DFT results

When Sn2AgLa8 (100) (C2/m, monoclinic) (t_film = 9.4 Å) is calculated with r2SCAN+rVV10, the work function is 3.1 eV.